Simulation summary

With SevenNet-0 (machine-learned potential), we obtain for a neutral La-on-Ga antisite in La2Cu3Ga in Fmmm (36-atom cell, from the pure elements) a ΔE<sub>f</sub> of 1.89 eV.
Calculations on a neutral H interstitial in Cd2Hg2Se3Te in P3m1 (32-atom cell, from the pure elements) with r2SCAN (remark: doubtful: the cell, or its vacuum, may be too small for this result) yield a ΔE<sub>f</sub> of 1.06 eV.
With PET-MAD-S 1.6 (machine-learned potential), we obtain for neutral interstitial sulfur (S<sub>i</sub>) in Pt<sub>3</sub>S<sub>2</sub>Se<sub>2</sub>Te<sub>2</sub> in Cm, no. 8 (36 atoms per supercell, pure elements as reference) (remark: doubtful: it includes the strain energy of another functional's geometry) a ΔE<sub>f</sub> of 1.93 eV.
With r2SCAN, we obtain for a neutral calcium-on-zinc antisite defect (Ca<sub>Zn</sub>) in Ca<sub>2</sub>Rh<sub>3</sub>Zn in R-3m, no. 166 (24 atoms per supercell, pure elements as reference) a ΔE<sub>f</sub> of 1.77 eV.
Calculations on neutral hydrogen at an interstitial site (H<sub>i</sub>) in CaPtPb<sub>2</sub>O<sub>6</sub> in Cmmm, no. 65 (30 atoms per supercell, pure elements as reference) with HSE06 (remark: doubtful: it includes the strain energy of another functional's geometry) yield a ΔE<sub>f</sub> of -0.35 eV.
With LDA, we obtain for a neutral tin vacancy (V<sub>Sn</sub>) in Sc<sub>6</sub>Sn<sub>2</sub>O in Fm-3m, no. 225 (36 atoms per supercell, pure elements as reference) (remark: doubtful: it includes the strain energy of another functional's geometry) a ΔE<sub>f</sub> of 3.96 eV.
With PBEsol, we obtain for a neutral scandium vacancy (V<sub>Sc</sub>) in ScPt<sub>4</sub>Al<sub>3</sub> in R-3m, no. 166 (32 atoms per supercell, pure elements as reference) a ΔE<sub>f</sub> of 3.69 eV.
Calculations on a neutral cobalt vacancy (V<sub>Co</sub>) (next to 6 Te) in Co<sub>3</sub>Te<sub>4</sub> in R-3m, no. 166 (Co-rich environment, 28 atoms per supercell) with rVV10 yield a ΔE<sub>f</sub> of 1.31 eV.
With PET-OMat-S+D3(BJ) (machine-learned potential), we obtain for a neutral yttrium vacancy (V<sub>Y</sub>) in La<sub>2</sub>YLuO<sub>6</sub> in P2<sub>1</sub>/c, no. 14 (40 atoms per supercell, pure elements as reference) a ΔE<sub>f</sub> of 13.36 eV.
With r²SCAN+rVV10, we obtain for a neutral Re vacancy (4-fold site) in Mo2Re2S5Te3 in Pm (48-atom cell, from the pure elements) a ΔE<sub>f</sub> of 1.45 eV.
With HSE06, we obtain for a neutral magnesium vacancy (V<sub>Mg</sub>) in MgScIr<sub>4</sub>Ga<sub>2</sub> in P4/mmm, no. 123 (32 atoms per supercell, pure elements as reference) (remark: doubtful: it includes the strain energy of another functional's geometry) a ΔE<sub>f</sub> of 3.36 eV.
Calculations on a neutral tin vacancy (V<sub>Sn</sub>) (site 4 of 4) in SrY<sub>2</sub>Sn<sub>9</sub> in P4/mmm, no. 123 (24 atoms per supercell, pure elements as reference) with optB88-vdW (remark: doubtful: it includes the strain energy of another functional's geometry) yield a ΔE<sub>f</sub> of 0.77 eV.
Calculations on a neutral antimony vacancy (V<sub>Sb</sub>) in YCd<sub>2</sub>SbO<sub>6</sub> in R3, no. 146 (40 atoms per supercell, pure elements as reference) with r²SCAN+D3(BJ)-ATM (remark: doubtful: it includes the strain energy of another functional's geometry) yield a ΔE<sub>f</sub> of 14.25 eV.
With PBEsol, we obtain for a neutral O interstitial in InSeS in P21/c (24-atom cell, from the pure elements) a ΔE<sub>f</sub> of -0.77 eV.
With PET-OMat-S (machine-learned potential), we obtain for a neutral chromium-on-palladium antisite defect (Cr<sub>Pd</sub>) (site 2 of 5) in CrPd<sub>14</sub>Te in P4/mmm, no. 123 (32 atoms per supercell, pure elements as reference) a ΔE<sub>f</sub> of -0.03 eV.
With PET-OMat-S+D3(BJ) (machine-learned potential), we obtain for a neutral zirconium vacancy (V<sub>Zr</sub>) (next to 6 S) in Zr<sub>3</sub>S<sub>4</sub>Se<sub>2</sub> in P-3m1, no. 164 (36 atoms per supercell, pure elements as reference) a ΔE<sub>f</sub> of 9.16 eV.
Calculations on a neutral Pd vacancy in K2PdF3Cl in Amm2 (28-atom cell, from the pure elements) with vdW-DF (remark: doubtful: it includes the strain energy of another functional's geometry) yield a ΔE<sub>f</sub> of 2.94 eV.
Calculations on a neutral tungsten vacancy (Vac<sub>W</sub>) (site 3 of 3) in VW<sub>3</sub>Se<sub>8</sub> in Pmm2, no. 25 (24 atoms per supercell, pure elements as reference) with LDA (remark: doubtful: it includes the strain energy of another functional's geometry) yield a ΔE<sub>f</sub> of 5.04 eV.
With r²SCAN+D3(BJ)-ATM, we obtain for a neutral aluminum-on-ruthenium antisite defect (Al<sub>Ru</sub>) (next to 6 Al, 2 P and 6 Ru) in Ru<sub>6</sub>Al<sub>5</sub>P in Immm, no. 71 (24 atoms per supercell, pure elements as reference) a ΔE<sub>f</sub> of -0.07 eV.
Calculations on neutral lithium at an interstitial site (Li<sub>i</sub>) in TlGeSbBr<sub>6</sub> in P312, no. 149 (27 atoms per supercell, pure elements as reference) with PBEsol yield a ΔE<sub>f</sub> of -0.95 eV.
Calculations on a neutral Bi vacancy in Ba3ScBi2O9 in P-3m1 (30-atom cell, from the pure elements) with r²SCAN+rVV10 (remark: doubtful: it includes the strain energy of another functional's geometry) yield a ΔE<sub>f</sub> of 8.95 eV.
Calculations on a neutral nitrogen vacancy (V<sub>N</sub>) (next to 1 In, 1 Sc and 4 Y) in Y<sub>2</sub>ScInN<sub>4</sub> in Cmmm, no. 65 (32 atoms per supercell, pure elements as reference) with PBEsol yield a ΔE<sub>f</sub> of 2.98 eV.
With PET-OMAD-S (machine-learned potential), we obtain for a neutral zinc-on-gallium antisite defect (Zn<sub>Ga</sub>) (site 1 of 5) in Ca<sub>2</sub>ZnGa<sub>7</sub> in P-4m2, no. 115 (30 atoms per supercell, pure elements as reference) a ΔE<sub>f</sub> of -0.02 eV.
Calculations on a neutral Sb interstitial in Ga6P3As2Sb in Pmm2 (24-atom cell, from the pure elements) with HSE06 (remark: doubtful: it includes the strain energy of another functional's geometry) yield a ΔE<sub>f</sub> of 4.11 eV.
Calculations on neutral hydrogen at an interstitial site (H<sub>i</sub>) in TaRuRh<sub>2</sub> in P4/mmm, no. 123 (32 atoms per supercell, pure elements as reference) with r²SCAN+SOC (remark: doubtful: it includes the strain energy of another functional's geometry) yield a ΔE<sub>f</sub> of -0.22 eV.
With BEEF-vdW, we obtain for a neutral iridium-on-cobalt antisite defect (Ir<sub>Co</sub>) in W<sub>2</sub>IrCo in P4/mmm, no. 123 (32 atoms per supercell, pure elements as reference) a ΔE<sub>f</sub> of -0.59 eV.
Calculations on neutral lithium at an interstitial site (Li<sub>i</sub>) in RbKPb<sub>2</sub>As<sub>2</sub> in P3m1, no. 156 (24 atoms per supercell, pure elements as reference) with PET-OMat-S (machine-learned potential) yield a ΔE<sub>f</sub> of -0.20 eV.
Calculations on a neutral Zn-on-Hg antisite (site 1 of 3) in CdHg3ZnSe5 in Imm2 (30-atom cell, from the pure elements) with r2SCAN yield a ΔE<sub>f</sub> of -1.13 eV.
With PET-OMat-S (machine-learned potential), we obtain for a neutral barium vacancy (V<sub>Ba</sub>) in BaMg<sub>2</sub>AgGa in I4mm, no. 107 (25 atoms per supercell, pure elements as reference) (remark: doubtful: it relaxed to a cell whose proportions differ from the given one's by over 8%) a ΔE<sub>f</sub> of 2.31 eV.
With PET-OMAD-S (machine-learned potential), we obtain for a neutral hafnium vacancy (V<sub>Hf</sub>) (site 1 of 3) in YHf<sub>5</sub>N<sub>6</sub> in C2/m, no. 12 (36 atoms per supercell, pure elements as reference) a ΔE<sub>f</sub> of 2.83 eV.
With PBEsol, we obtain for a neutral Pt-on-Rh antisite in Mo2RhPt in Pmm2 (32-atom cell, from the pure elements) a ΔE<sub>f</sub> of -0.33 eV.
With HSE06, we obtain for a neutral Cu vacancy (12-fold site) in Cu2Ge in P4/nmm (24-atom cell, Cu-rich) (remark: doubtful: it includes the strain energy of another functional's geometry) a ΔE<sub>f</sub> of 0.74 eV.